the chromium phosphide Cr2P in Fm-3m, no. 225 was studied in PBEsol+SOC, where its electronic density of states near the Fermi level (within about 0.4 eV) equals 1.212 states/eV per atom, its max. atomic spin moment ms equals 1.620 Bohr magnetons and its largest magnitude of the atomic orbital moment μL equals 0.008 Bohr magnetons.